Computed values

1. (101)-oriented Ba3In2O4S2 surface (#139), 4.2 Å film: HSE06 mean distance to the nearest neighbour 2.382 Å, distance between the film's outermost nuclei 3.451 Å, shortest distance between two atoms 2.074 Å
2. GeInTe3 (#148), two-dimensional structure, 2 layers: HSE06+D3 mean distance to the nearest neighbour 2.625 Å, height between the outermost atoms 11.09 Å, mean spacing of the layers 7.293 Å
3. (100)-oriented Al2S3 surface (#12), 14.9 Å film: HSE06 mean distance to the nearest neighbour 2.273 Å, distance between the film's outermost nuclei 12.81 Å, shortest distance between two atoms 2.215 Å
4. ScRhAu2 (I4/mmm), (100) surface, 9.7 Å film: r2SCAN mean distance to the nearest neighbour 2.725 Å, distance between the film's outermost nuclei 7.947 Å, shortest distance between two atoms 2.563 Å
5. (100)-oriented Pb5Se2Te3 surface (#139), 4.5 Å film: r2SCAN mean distance to the nearest neighbour 2.953 Å, distance between the film's outermost nuclei 2.977 Å, shortest distance between two atoms 2.853 Å
6. (001)-oriented Ba2SnTe3 surface (#15), 9.0 Å film: HSE06 mean distance to the nearest neighbour 3.087 Å, distance between the film's outermost nuclei 7.613 Å, shortest distance between two atoms 2.924 Å
7. (100)-oriented BaCuGa3 surface (#107), 8.8 Å film: r2SCAN mean distance to the nearest neighbour 2.696 Å, distance between the film's outermost nuclei 6.900 Å, shortest distance between two atoms 2.496 Å
8. (100)-oriented AgAl2CuTe4 surface (#121), 6.1 Å film: HSE06 mean distance to the nearest neighbour 2.525 Å, distance between the film's outermost nuclei 6.721 Å, shortest distance between two atoms 2.423 Å